Simulation summary

Calculations on Fe8Si (space group I4/mmm, tetragonal) (spin polarisation off) with HSE12s yield a DOS within ~0.4 eV of EF of 0.364 states/eV per atom.